Simulation summary

Compound; Space group; Case; Method; Remark; Isotropic ¹²¹Sb hyperfine coupling a [MHz]; Axial ¹²¹Sb hyperfine coupling b (A∥ = a + 2b) [MHz]
wurtzite gallium(III) nitride; P6₃mc; N-site Sb (Sb_N), charge +1, spin 1/2, about C1 symmetry, nucleus: Sb with 4 Ga at 2.40 to 2.48 Å, part of the defect and with the most spin; PBEsol on HSE06 geometries; "the isotropic part lacks core polarization; in a test radical the isotropic part was over 25% off the all-electron value"; -35.8; 340
diamond cubic silicon; Fd3̄m; Sb–vacancy complex (Sb_Si–V_Si), charge 0, spin 1/2, about Cs symmetry, nucleus: Sb with 3 Si at 2.57 to 2.59 Å, part of the defect, 3.58 Å from the atom with the most spin; DFT-HSE06; "the ground state is unsure; the isotropic part lacks core polarization"; 396; -11.4
α-aluminium oxide; -; Al-site Sb (Sb_Al), charge -1, spin 1/2, about C3 symmetry, nucleus: Sb with 3 O at 2.08 Å, part of the defect and with the most spin; DD-PBE0 on HSE06 geometries; the isotropic part lacks core polarization; -475; 682
wurtzite zinc(II) oxide; -; Zn-site Sb (Sb_Zn), charge +2, spin 1/2, about C3v symmetry, nucleus: Sb with 4 O at 1.99 Å, part of the defect and with the most spin; DD-PBE0 on HSE06 geometries; "this charge is never the stable one; the isotropic part lacks core polarization"; 10687; 6.70